First-principles data

| crystal | system | theory | ¹⁴N isotropic hyperfine coupling constant [MHz] | ¹⁴N anisotropic hyperfine constant b (A∥ = a + 2b) [MHz] | ¹⁴N nuclear quadrupole coupling constant [MHz] | electric field gradient asymmetry parameter | Voronoi atomic spin population ρ [electrons] | local s-channel spin population (PAW-sphere projection) [electrons] |
|---|---|---|---|---|---|---|---|---|
| w-AlN | Ge_{Al}–N_{i} complex, charge +1, spin 1/2, about Cs symmetry, nucleus: N with 1 N at 1.34 Å, 1 Ge at 1.83 Å and 1 Al at 1.88 Å, part of the defect and with the most spin | HSE06 | 22.0 | 30.0 | -2.72 | 0.37 | 0.568 | 0.015 |